r²SCAN run on In2SSe2 in C2/m, monoclinic finished: formation energy per atom = -0.69 eV/atom
r²SCAN run on BeCu2SiSe4 in I-42m, tetragonal finished: formation energy per atom = -0.48 eV/atom
vdW-DF-C09 run on Cu2InAlO4 in P2/m finished: formation energy per atom = -1.67 eV/atom
LAK run on Rb2NaAgTiS4 in C222, orthorhombic finished: formation energy per atom = -1.38 eV/atom